DFT results

trigonal Ba₃Bi₂ (P3̄m1, no. 164) by r²SCAN -> frequency of the lowest Γ-point optical mode (negative values denote imaginary frequencies) 49.51 cm-1